Computed values

HSE06 run on Li2Si3O7 in Pbcm, +1.6% uniaxial strain along [100] finished: maximum first-shell O–neighbour separation r_max = 1.657 Å, average Poisson strain = -0.392 %
r2SCAN run on Ca2Nb2O7 in C2/m, -1% biaxial strain in the (001) plane finished: maximum first-shell O–neighbour separation r_max = 1.918 Å, out-of-plane strain normal to (001) = 1.247 %
r2SCAN+D3(BJ) run on orthorhombic C4H10N2O4 in Pccn, orthorhombic, -2% equibiaxial strain in (010) finished: maximum first-shell O–neighbour separation r_max = 1.267 Å, out-of-plane strain normal to (010) = 1.478 %
r2SCAN run on orthorhombic O4Pb2Si in Pnma, orthorhombic, at p = 2.5 GPa finished: maximum first-shell O–neighbour separation r_max = 1.648 Å, change in cell volume = -4.918 %